DFT results

When titanium chromium carbide (TiCrC$_{2}$) (R$\bar{3}$m, No. 166) ((0001)-plane biaxial strain: +1.6%, cell clamped out of plane) is calculated with PBEsol, the electronic DOS in a window of about ±0.2 eV centered on the Fermi energy is 0.543 states/eV per atom, the Fermi-surface average of v$_{F}$ is 2.664 10⁵ m/s, the strain energy per atom is 10.25 meV per atom and the mean in-plane stress (negative in compression) is 11.09 GPa.

We ran PBEsol on a two-dimensional crystal of vanadium tin sulfide (VSn$_{3}$S$_{8}$) (under an in-plane biaxial strain of +3%) (remark: doubtful: the cells may be in different spin or electronic states, so their differences needn't come from the stated change) and found that its electronic DOS in a window of about ±0.2 eV centered on the Fermi energy is 0.512 states/eV per atom, its largest atomic spin magnetic moment is 0.001 μ_B, its strain energy per atom is 16.99 meV per atom and its spin polarization near the Fermi level is 91.34 %.

We ran PBE+D3(BJ) on MoReS$_{3}$Se (P3m1, No. 156) and found that its electronic DOS in a window of about ±0.2 eV centered on the Fermi energy is 0.412 states/eV per atom.

We ran PBE on Ag (I4/mmm, No. 139) and found that its electronic DOS in a window of about ±0.2 eV centered on the Fermi energy is 0.265 states/eV per atom and its Fermi-surface average of v$_{F}$ is 14.16 10⁵ m/s.